DFT results

[PBEsol on r2SCAN+rVV10 geometries] CaTiO₃-based perovskite alloy with 6 Nd on the Ca sublattice and 6 Al on the Ti sublattice per 8 formula units, one stress-free SQS supercell, Pm symmetry, apc ≤ bpc ≤ cpc (remark: not checked against measurements): a-axis Born effective charge averaged over the Al atoms = 2.93 e, bb component of the Born effective charge tensor averaged over Al sites = 3.19 e, mean Z*cc(Al) = 3.23 e, a-axis Born effective charge averaged over the Ti atoms = 6.67 e, bb component of the Born effective charge tensor averaged over Ti sites = 5.20 e, mean Z*cc(Ti) = 5.11 e